Simulation summary

We ran PET-OMAD-S (machine-learned potential) on Tl2MgSiS4 in #121 and found that its bulk modulus K is 34 GPa.
When HfSi3C4 in #38 is calculated with GLLB-SC, the calculated minimum direct band gap is 2.608 eV.